DFT results

- Li3Sn2Cl7 (Cmc2_1, #36): r²SCAN calculated energy gap 3.53 eV
- YbBeF4 (P21/c): HSE calculated energy gap 3.17 eV
- Na2TaNbTe4 (P-6m2, #187): HSE calculated energy gap 0.75 eV
- Tl2TaBr4Cl2 (C2/m, #12): r2SCAN+rVV10 calculated energy gap 0.61 eV
- SrMg2ZnF8 (Cmmm, #65): HSE calculated energy gap 7.98 eV
- Bi2InS4 (Pbam): HSE calculated energy gap 0.00 eV
- PdU2S4 (Fdd2, #43): r²SCAN calculated energy gap 0.11 eV
- La4PtGa3 (Pmm2): r²SCAN calculated energy gap 0.00 eV
- YNbO2(SeO3)2 (Cmce, #64): HSE calculated energy gap 3.83 eV
- C2H6AlCl3Se (Pbcm, #57): r2SCAN+rVV10 calculated energy gap 5.15 eV
- La21Mn8C12Sb7 (Fm-3m): r²SCAN calculated energy gap 0.00 eV
- TiVMoAl (F-43m, #216): HSE calculated energy gap 0.00 eV